formula	space group	case	theory	remark	result
orthorhombic Ca2PdAgP2	Amm2	-	r²SCAN	-	density of states within about 0.4 eV of the Fermi energy 0.279 states/eV per atom
orthorhombic ZrNiSi	Imm2	(100) slab, 9.8 Å film	HSE	-	density of states within about 0.2 eV of the Fermi energy 0.537 states/eV per atom
hcp erbium	-	(10-10) slab, 6.1 Å film	SevenNet-l3i5 (machine-learned potential)	-	surface energy 0.68 J m-2
CaMg14Zr	P4/mmm	neutral Mg vacancy (site 1 of 5), 32-atom cell, from the pure elements	HSE	doubtful: it includes the strain energy of another functional's geometry	defect formation energy 1.09 eV